| Crystal | Space group | System | Theory | Remark | Result |
|---|---|---|---|---|---|
| MgCuP(10-10) surface | P-62m | 10.9 Å slab | DFT-r2SCAN | - | work function 2.93 eV |
| Ta2Nb2W7Mo | P3m1 | Hf substituting for Nb (14-fold site), 1 in 6 | DFT-HSE06 | - | density of electronic states g(E) within roughly 0.4 eV on either side of the Fermi level 0.418 states/eV per atom |
| NaMg<sub>2</sub>AlSe<sub>2</sub>S<sub>2</sub> | Fmm2 | - | DFT-PBEsol | - | V/N 24.1 Å^3/atom |
| PtPd<sub>8</sub>(001) surface | I4/mmm | 7.8 Å slab | DFT-r2SCAN | - | mean distance to the closest neighbouring atom 2.716 Å; vertical distance between the film's topmost and bottommost nuclei 5.846 Å; minimum nearest-neighbour distance 2.701 Å |
| CdAlSbSe | R3m | Sn-on-Sb substitution, sublattice concentration 1/16 | DFT-HSE06 | doubtful: the k-mesh, or the interpolation on it, may be too coarse | calculated widest gap in the density of states around E<sub>F</sub> 0.729 eV; M<sub>tot</sub> per cell 1 μ_B; max. atomic spin moment m<sub>s</sub> 0.144 μ_B |
| FeCo<sub>2</sub>Al<sub>4</sub> | I4/mmm | - | TM | - | density of electronic states g(E) within roughly 0.4 eV on either side of the Fermi level 0.428 states/eV per atom; near-E<sub>F</sub> spin polarization 4.51 %; max. atomic spin moment m<sub>s</sub> 0.200 μ_B |
| RhSnTe(100) surface | P2<sub>1</sub>/c | 11.8 Å slab | HISS+SOC | - | ionisation energy 5.23 eV |
| Sc<sub>5</sub>Co<sub>4</sub>Sn(110) surface | P4/mmm | 6.5 Å slab | HSE12s | doubtful | near-E<sub>F</sub> spin polarization -25.69 %; max. atomic spin moment m<sub>s</sub> 1.799 μ_B |